AlTaS4 in I41md / PBEsol / volume 19.4 Å³ per atom